Calculated properties

When Cd2Zn2Se2TeS [#1] is calculated with DFT (PBEsol), the hole mass (harmonic mean over directions) is 0.192 m_e, the shear modulus (Hill average) is 20.94 GPa, the Young's modulus (Hill average) is 55.95 GPa, the Poisson's ratio (Hill average) is 0.336 and the longitudinal speed of sound in a polycrystal is 3.933 km/s.
We ran PBEsol+D3(BJ) on Na3H2F [#164] (remark: doubtful) and found that its hole mass (harmonic mean over directions) is 2.108 m_e.
We ran DFT (PBEsol) on In2CdSiO6 [#146] (remark: doubtful) and found that its hole mass (harmonic mean over directions) is 2.099 m_e.
We ran rev-vdW-DF2 on PtCs2Cl2Br2 [#25] (remark: doubtful) and found that its hole mass (harmonic mean over directions) is 4.564 m_e.
When Bi4Pd4Zr3 [#121] is calculated with r2SCAN+SOC, the hole mass (harmonic mean over directions) is 0.600 m_e.
We ran r2SCAN meta-GGA on ScNa2CsP2O8 [#164] (remark: doubtful) and found that its hole mass (harmonic mean over directions) is 2.588 m_e.
We ran DFT-LDA on Cd2Si2P3Sb [#5] and found that its hole mass (harmonic mean over directions) is 0.183 m_e.
When ZnCd4Se2Te3 [#160] is calculated with r2SCAN meta-GGA, the hole mass (harmonic mean over directions) is 0.269 m_e.
We ran r2SCAN meta-GGA on Ca2HFCl2 [#115] and found that its hole mass (harmonic mean over directions) is 1.413 m_e.
We ran r2SCAN+D3(BJ) on YSeF [P4/nmm] and found that its hole mass (harmonic mean over directions) is 0.453 m_e.
We ran r2SCAN meta-GGA on ScSeH [#187] and found that its hole mass (harmonic mean over directions) is 0.144 m_e.
When Ca3Se2Te [#164] is calculated with DFT (PBEsol), the hole mass (harmonic mean over directions) is 0.382 m_e, the shear modulus (Hill average) is 31.31 GPa, the Young's modulus (Hill average) is 77.11 GPa, the elastic constant C11 is 86.99 GPa and the elastic constant C12 is 24.60 GPa.
When ZrTeH2 [R3m] is calculated with r2SCAN meta-GGA, the hole mass (harmonic mean over directions) is 0.275 m_e.
When NaICl6 [#148] is calculated with HSE06 hybrid DFT (remark: doubtful), the hole mass (harmonic mean over directions) is 7.372 m_e.
When Cs3SbTe3 [R3m] is calculated with MGGAC (remark: doubtful), the hole mass (harmonic mean over directions) is 1.222 m_e.
We ran rVV10 on HfPt2Se5Te [Cm] (remark: doubtful: the gap is so narrow that the bands may be inverted) and found that its hole mass (harmonic mean over directions) is 0.626 m_e.
We ran MS2 on SnIrZrLi [#216] and found that its hole mass (harmonic mean over directions) is 0.655 m_e.
When Li6OTe2 [#164] is calculated with DFT (PBEsol), the hole mass (harmonic mean over directions) is 0.433 m_e, the shear modulus (Hill average) is 22.36 GPa, the Young's modulus (Hill average) is 55.61 GPa, the elastic constant C11 is 74.15 GPa and the elastic constant C12 is 23.43 GPa.
When Na2TeBr4I2 [#87] is calculated with r2SCAN meta-GGA (remark: doubtful), the hole mass (harmonic mean over directions) is 0.290 m_e.
When ScLuCF2 [#12] is calculated with rev-vdW-DF2 (remark: doubtful), the hole mass (harmonic mean over directions) is 0.844 m_e.
We ran HLE16 on Mg2SiGeP3Bi [#1] and found that its hole mass (harmonic mean over directions) is 0.336 m_e.
When FrKI2 [R-3m] is calculated with DFT-LDA, the hole mass (harmonic mean over directions) is 1.125 m_e.
When BiCuBaSe3 [#11] is calculated with DFT (PBEsol) (remark: doubtful), the hole mass (harmonic mean over directions) is 1.215 m_e.
We ran r2SCAN+D3(BJ)-ATM on HgZnAg2Cs2Se4 [#21] and found that its hole mass (harmonic mean over directions) is 0.531 m_e and its highest zone-centre vibration of the computed cell is 172.1 cm⁻¹.
We ran DFT-LDA on BeCaGe [#216] and found that its hole mass (harmonic mean over directions) is 0.357 m_e.
We ran DFT-LDA on CaNaP [#129] (remark: doubtful) and found that its hole mass (harmonic mean over directions) is 3.671 m_e.
We ran r2SCAN meta-GGA on NaInRuH6 [P312] (remark: doubtful) and found that its hole mass (harmonic mean over directions) is 4.471 m_e.
When Nb2Li2Se3O [#156] is calculated with MS-PBEl, the hole mass (harmonic mean over directions) is 0.934 m_e.
When AuScBa2O4 [#123] is calculated with SCAN+rVV10, the hole mass (harmonic mean over directions) is 0.941 m_e.
When ZrLa2BaO6 [#146] is calculated with WC, the hole mass (harmonic mean over directions) is 1.612 m_e.
We ran r2SCAN+rVV10 on Ta2LuLaO8 [#5] and found that its hole mass (harmonic mean over directions) is 1.931 m_e and its energy of mixing from LuTaO4 and LaTaO4 in the C2/c structure is 23.52 meV/atom.
We ran MVS on AlCsSeS [#40] (remark: doubtful) and found that its hole mass (harmonic mean over directions) is 2.960 m_e.